Simulation summary

We ran r2SCAN meta-GGA on KPrO₂ in R3̄m and found that its vibrational contribution to the free energy at 50 K is 43 meV/atom, its vibrational contribution to the free energy at 100 K is 40 meV/atom, its vibrational contribution to the free energy at 200 K is 26 meV/atom, its vibrational contribution to the free energy at 298 K is 2 meV/atom, its vibrational contribution to the free energy at 600 K is -113 meV/atom and its vibrational contribution to the free energy at 1000 K is -322 meV/atom. We ran r2SCAN meta-GGA on La₂Rh₃Si₅ in Ibam and found that its vibrational contribution to the free energy at 50 K is 38 meV/atom, its vibrational contribution to the free energy at 100 K is 35 meV/atom, its vibrational contribution to the free energy at 200 K is 20 meV/atom, its vibrational contribution to the free energy at 298 K is -5 meV/atom, its vibrational contribution to the free energy at 600 K is -125 meV/atom and its vibrational contribution to the free energy at 1000 K is -343 meV/atom. We ran r2SCAN+rVV10 on AgBi₅Te₈ in F4̄3m and found that its vibrational contribution to the free energy at 50 K is 12 meV/atom, its vibrational contribution to the free energy at 100 K is 1 meV/atom, its vibrational contribution to the free energy at 200 K is -36 meV/atom, its vibrational contribution to the free energy at 298 K is -86 meV/atom, its vibrational contribution to the free energy at 600 K is -282 meV/atom and its vibrational contribution to the free energy at 1000 K is -602 meV/atom. We ran r2SCAN meta-GGA on Fe2VGa in Fm-3m and found that its vibrational contribution to the free energy at 50 K is 40 meV/atom, its vibrational contribution to the free energy at 100 K is 38 meV/atom, its vibrational contribution to the free energy at 200 K is 26 meV/atom, its vibrational contribution to the free energy at 298 K is 3 meV/atom, its vibrational contribution to the free energy at 600 K is -108 meV/atom and its vibrational contribution to the free energy at 1000 K is -314 meV/atom. We ran r2SCAN+rVV10 on 2H-WSe₂ in P6₃/mmc and found that its vibrational contribution to the free energy at 50 K is 35 meV/atom, its vibrational contribution to the free energy at 100 K is 32 meV/atom, its vibrational contribution to the free energy at 200 K is 16 meV/atom, its vibrational contribution to the free energy at 298 K is -11 meV/atom, its vibrational contribution to the free energy at 600 K is -135 meV/atom and its vibrational contribution to the free energy at 1000 K is -359 meV/atom. We ran r2SCAN meta-GGA on KTeOF₃ in P4₂/n and found that its vibrational contribution to the free energy at 50 K is 46 meV/atom, its vibrational contribution to the free energy at 100 K is 42 meV/atom, its vibrational contribution to the free energy at 200 K is 26 meV/atom, its vibrational contribution to the free energy at 298 K is 0.0 meV/atom, its vibrational contribution to the free energy at 600 K is -119 meV/atom and its vibrational contribution to the free energy at 1000 K is -335 meV/atom. We ran r2SCAN meta-GGA on tetragonal Nd₂MoO₆ in I4₁/acd and found that its vibrational contribution to the free energy at 50 K is 64 meV/atom, its vibrational contribution to the free energy at 100 K is 62 meV/atom, its vibrational contribution to the free energy at 200 K is 51 meV/atom, its vibrational contribution to the free energy at 298 K is 32 meV/atom, its vibrational contribution to the free energy at 600 K is -62 meV/atom and its vibrational contribution to the free energy at 1000 K is -242 meV/atom. When Tl₂Mn₃Cl₈ in C2/m is calculated with r2SCAN+U+rVV10, the vibrational contribution to the free energy at 50 K is 24 meV/atom, the vibrational contribution to the free energy at 100 K is 17 meV/atom, the vibrational contribution to the free energy at 200 K is -8 meV/atom, the vibrational contribution to the free energy at 298 K is -45 meV/atom, the vibrational contribution to the free energy at 600 K is -202 meV/atom and the vibrational contribution to the free energy at 1000 K is -470 meV/atom.